## AlSr2BaO4F (I4/mcm, #140), Ni_Al
r²SCAN with HSE06 band edges results
ε(0/+) − E_v: 0.88 eV
E_c − ε(0/+): 5.24 eV
ε(-/0) − E_v: 2.69 eV
E_c − ε(-/0): 3.42 eV
ε(2-/-) − E_v: 4.53 eV
E_c − ε(2-/-): 1.59 eV

## hexagonal pentavanadium trisilicide, single iron impurity atom
DFT (r2SCAN) results
remark: it replaces V
dissolution energy at saturation: 0.66 eV
volume change: -2.9 Å³ per solute atom
magnetic moment of the solute atom: 1.9 Bohr magnetons

## W2O11P2 (Pnma, #62), Ta_W, 4c lattice site at (0.2, 0.25, 0.6) in reduced coordinates
r²SCAN with HSE06 band edges results
zero-phonon line energy E_ZPL for capture of an electron by the defect with charge 0: 2.26 eV
relaxation energy for electron capture in charge state 0: 1.70 eV
average phonon energy for electron capture in charge state 0: 71 meV
Huang–Rhys factor S (lower bound, electron capture, q = 0): 23.9
classical CC-diagram barrier to nonradiative electron trapping by a defect of charge 0: 0.05 eV

## Ni3Si0.75Sn0.25 (Pm-3m, #221), configurationally random alloy
DFT (r2SCAN) results
average nickel–silicon nearest-neighbour (NN) separation: 2.47 angstrom
average nickel–tin nearest-neighbour (NN) separation: 2.56 angstrom

## 3R-moly disulfide (R3m, #160), V_Mo^{×}, Mo-rich chemical potentials
r²SCAN+rVV10 results
formation enthalpy: 7.3 eV

## HgAg4Ge2S7 (Cc, #9), Hg_Ag, Wyckoff position 4a at (0.06, 0.28, 0.36), chemical potentials most favourable to the defect
r²SCAN with HSE06 band edges results
defect formation energy with E_F halfway between the VBM and CBM: 0.01 eV

## Ba2Cu3VS6 (C2/c)
DFT (r2SCAN) results
nearest-neighbour V–S distance: 2.16 angstrom
nearest-neighbour Cu–S distance: 2.24 angstrom
nearest-neighbour Ba–S distance: 3.15 angstrom

## MgCr2S4 (Fd-3m), (100) surface, ending in half a plane of Mg over 2 S, from the bulk band edges
hybrid DFT (HSE06) results
VBM depth below vacuum: 6.5 eV

## corundum (aluminum(III) oxide), Zn_Al–V_O complex
DFT (r2SCAN) results
energy of the lowest-lying structure found with net charge +1 and pair distance 3.22 Å, referenced to the closest pair: 0.90 eV
energy of the lowest-lying structure found with net charge +1 and pair distance 3.43 Å, referenced to the closest pair: 0.91 eV
energy of the lowest-lying structure found with net charge +1 and pair distance 3.56 Å, referenced to the closest pair: 0.82 eV
energy of the lowest-lying structure found with net charge +1 and pair distance 3.86 Å, referenced to the closest pair: 0.55 eV
energy of the lowest-lying structure found with net charge +1 and pair distance 4.16 Å, referenced to the closest pair: 0.54 eV
energy of the lowest-lying structure found with net charge +1 and pair distance 4.33 Å, referenced to the closest pair: 0.75 eV

## SrSnP2O8 (C2/c, #15), (20-1) facet, terminated by half a layer of Sr over O, from the bulk band edges
hybrid DFT (HSE06) results
electron affinity: 2.9 eV

## InAuYb (P-62m, #189), (10-10) facet, terminated by half a layer of InAuYb over In
DFT (r2SCAN) results
surface energy: 1.1 J/m²

## Ti4C3O (Cmmm), (110) surface, ending in half a plane of CO over 2 Ti
DFT (r2SCAN) results
isotropic part of the surface stress tensor (positive for tension): -1.4 N/m